Simulation summary

At the PET-MAD-S 1.6 (machine-learned potential) level, a neutral Va_Si center (site 3 of 3) in ordered Sn0.5Ge0.25Si0.25 in Cm, monoclinic (relative to the pure elements, supercell of 24 atoms) shows a defect formation enthalpy ΔHf of 1.9 eV.
According to DFT (PBEsol), Cd4MgS3Te2 in Cm, monoclinic has an E_f of -0.6 eV atom⁻¹.
At the DFT-LDA level, Hf3RuPd2 in P4/mmm, tetragonal shows a DOS within ~0.2 eV of EF of 0.695 states/eV per atom.
According to HSE06 hybrid DFT, a Sn_Al center in a sheet of aluminium trichloride (1 in every 8 substituted) has an electron affinity of 5.2 eV.